Simulation summary

Crystal & Symmetry & System & Method & Remark & Result \\
\hline
amorphous In-Ga-Zn-O (In:Ga:Zn = 1:4:1) & - & Ga atom (with a share of the trapped electrons; neighbours O at 1.86, 1.94 and 2.00 Å; nearest metal Ga at 2.49 Å; 2.25 Å from the defect) at an O vacancy (charge 0; the missing O was bonded to 3 Ga; nearest metals Ga at 2.2 Å, Ga at 2.3 Å, Ga at 2.3 Å, Zn at 2.8 Å and Ga at 3.1 Å) & HSE06 ΔSCF on r2SCAN geometries & not checked against measurements; a learned potential made the glass; includes a lasting rearrangement of the glass & core-level Ga 2p binding-energy shift (relative to its element's mean in the defect-free film) -0.40 eV \\
AlSb (F-43m) with Zn on 6.25% of the Al sites (1.1×10²¹ cm⁻³) & - & periodic array of neutral dopants, at the undoped r2SCAN+rVV10 lattice, no spin-orbit coupling & TASK on r2SCAN geometries & not checked against measurements & Fermi level below the valence band edge (undoped host with as many holes in jellium) 0.283 eV \\
a-In2O3 & - & O atom (bonded to 3 In; to 4 In without the defect; 2.66 Å from the defect) at an O vacancy (charge +2; the missing O was bonded to 3 In; nearest metals In at 2.3 Å, In at 2.3 Å, In at 2.6 Å, In at 3.0 Å and In at 3.5 Å) & LAK on r2SCAN geometries & such values missed their lab check; a learned potential made the glass; includes a lasting rearrangement of the glass & quadrupole coupling C_Q of ¹⁷O 5.06 MHz \\
wurtzite AlN & P63mc & Pt on Al's site, charge -1, spin 1, about Cs symmetry, nucleus: Al with 4 N at 1.85 to 1.91 Å, 3.03 Å from the atom with the most spin & DD-PBE0 on HSE06 geometries & the isotropic part lacks core polarization & isotropic ²⁷Al hyperfine coupling a -3.89 MHz; axial ²⁷Al hyperfine coupling b (A∥ = a + 2b) 0.53 MHz \\
clean TiN(100) surface after addition of 5.6 H/nm² & - & recoil ejection of NH2 from the surface, NH2 launched as a whole along the outward normal, its N having 2 bonds to surface Ti and lying 0.71 Å below the outermost atom, 0.71 nm² surface cell, T = 0 K & r2SCAN molecular dynamics & not checked against measurements; the threshold for a recoil of one of its atoms alone could be quite different & threshold recoil energy 3.93 eV; ratio of the threshold recoil energy to the frozen-atom removal energy 0.97 \\
Q³ α-cristobalite SiO2(101) surface (4.9 SiOH nm⁻²) & - & band of the Si-O stretch of OH bonded to Si (2 modes per cell) at the reacting site after the step O-HfBr3* + NH3 → O-HfBr2(NH2)* + HBr (earlier: HfBr4 binds at O-H and loses Br as HBr), cell area 1.6 nm² & r2SCAN+rVV10 & such values missed their lab check in r2SCAN+rVV10; the product may have lower forms & harmonic wavenumber (intensity-weighted mean) 973 cm-1; harmonic wavenumber with D in place of H 964 cm-1 \\
extra O atom at an interstitial site near the amorphous HfO2/amorphous InGaZnO4 interface & - & 6.1 Å into the amorphous InGaZnO4 from interface 1, bonded to 1 In + 1 O + 1 Zn at charge 0, bonded to 3 Ga + 1 In at charge -2 & HSE06 & one site in one model; the glass itself may hold the carrier; this method missed its lab check & transition level above valence band of amorphous InGaZnO4 (0/-2) 1.87 eV; transition level below conduction band of amorphous InGaZnO4 (0/-2) 0.75 eV; transition level above valence band of amorphous HfO2 (0/-2) 1.63 eV; transition level below conduction band of amorphous HfO2 (0/-2) 3.92 eV \\
gaseous InMe(acac) & - & name: (acetylacetonato)(methyl)indium & G0W0@ωB97X-D3(BJ)//ωB97X-D3(BJ) & not checked against measurements & binding energy of occupied level 19 (counted from the highest, with levels of like energy grouped) 19.3 eV; binding energy of occupied level 20 (counted from the highest, with levels of like energy grouped) 21.4 eV; binding energy of occupied level 21 (counted from the highest, with levels of like energy grouped) 22.7 eV; binding energy of occupied level 22 (counted from the highest, with levels of like energy grouped) 23.6 eV; binding energy of occupied level 23 (counted from the highest, with levels of like energy grouped) 23.7 eV; binding energy of occupied level 24 (counted from the highest, with levels of like energy grouped) 24.2 eV \\